Ni2Cu2Sn3 [Amm2] by PBEsol => lowest optical-branch frequency at the BZ center (negative for an imaginary mode) 58.92 1/cm
Mg4IrAuIn2 [P-6m2] by MACE-MPA-0 (machine-learned potential) => lowest optical-branch frequency at the BZ center (negative for an imaginary mode) 29.68 1/cm
SnF2O3S2 [P3_121] by LDA => calculated bandgap energy 0.00 eV
PPbF7 [P-1] by r2SCAN+rVV10+SOC => volume per atom 12.1 Å3/atom
MgCdScN [Pm], Pm order with 33% unlike pairs by PBEsol => volume per atom 17.7 Å3/atom
Pb7SnS6Se2 [P2/m], ε_biax = +1.5% in the (100) plane by HSE06 => length of lattice vector a 7.263 Å, b lattice parameter 4.305 Å, c lattice constant 14.29 Å, density 7.236 g/cm³, mean nearest-neighbour (NN) spacing 2.983 Å, minimum first-shell distance around Pb 2.959 Å
InGa3SbAs3 [P3m1] by PET-OMat-S (machine-learned potential) => formation energy from the elements -0.23 eV atom⁻¹
montroydite (HgO) [Pnma], -2.4% uniaxial strain along [010], other dimensions held by rev-vdW-DF2 (remark: doubtful) => directionally averaged hole effective mass (harmonic mean) 1.266 m_0